Formula, Space group, Method, Remark, Total magnetic moment per atom [μB per atom]
beta-LiAsSe2, -, r²SCAN, -, 0.00
Pb2WO5, P4mm, vdW-DF-cx, -, 0.00
LiCo2Ga4, I4/mmm, PBE, -, 0.00
Fe2BTe4O12, I2_12_12_1, r²SCAN+U, -, 0.00
Fe7As, C2/m, r²SCAN, -, 2.32
Li4Mg3HgAs4, P-43m, PBEsol, -, 0.00
MnFeSiO4, Imma, r²SCAN+U, -, 0.00
Mo2RuB2, Pnnm, r²SCAN, -, 0.00
Be2MnO3, Cmc2_1, r²SCAN, -, 0.00
nitrosyl bromide, Pnma, r²SCAN+D4, -, 0.00
CrU2N3, Immm, r²SCAN, the magnetic order is undecided, 0.00
sodium hexabromoplatinate, R-3, r²SCAN+rVV10, -, 0.00
Ca2IrZn3, R-3m, r²SCAN+rVV10, -, 0.00
Li2GeO3, Cc, r²SCAN, -, 0.00
Fe3Sb2S4, P21/c, PBE, -, 0.00
chlorate of potash, Pnma, r²SCAN, -, 0.00
magnesium cyanamide, R-3m, r²SCAN+rVV10, -, 0.00
BaMgHgAs2, I-4m2, r²SCAN, -, 0.00
Cu2ZnTcO6, Cmmm, r²SCAN, -, 0.10
Eu3TlO, Pm-3m, r²SCAN, -, 0.00
nickel carbodiimide, Pnnm, r²SCAN+rVV10, -, 0.00
Rb2LiLuF6, P63mc, HSE06, -, 0.00
V4BeGeC2, P-6m2, r²SCAN, -, 0.00
Ta2MoB2, P4/mbm, PBE, -, 0.00